1. ordered Ge0.5Si2.5N4 [I-4], neutral V(N) defect (next to 1 Ge and 2 Si), 28-atom cell: DFT-r2SCAN mean radial displacement of the defect's first coordination shell (positive outward) -0.083 Å, max. displacement of host atoms 0.341 Å
2. Ga4C [R-3m], neutral V(C) defect (4-fold site), 30-atom cell: DFT-PBE (remark: doubtful: a label or description may not fit the structure that was computed) mean radial displacement of the defect's first coordination shell (positive outward) 1.141 Å
3. SiO2 [P1], neutral V(O) defect (site 8 of 8), 24-atom cell: DFT-PBE mean radial displacement of the defect's first coordination shell (positive outward) -0.153 Å, max. displacement of host atoms 0.270 Å
4. B2AsSb [R3m], neutral V(B) defect (next to 3 As and 1 Sb), 28-atom cell: DFT-PBEsol mean radial displacement of the defect's first coordination shell (positive outward) -0.026 Å, max. displacement of host atoms 0.248 Å